C10H8Cl2N2OSV in P-1 | r²SCAN+rVV10 shifted to the HSE06 gap | long-wavelength index of refraction 1.81 | ε_inf 3.28 | index of refraction n for 589 nm light 1.86 | long-wavelength birefringence 0.157 | Δn at 589 nm 0.164 | reciprocal dispersive power 25
Ag3Ni(PO4)2 in No. 12 | r²SCAN+U | maximum ρλ over the transport axes 84.7 ×10⁻¹⁶ Ω m² | spin polarization of the current 92 %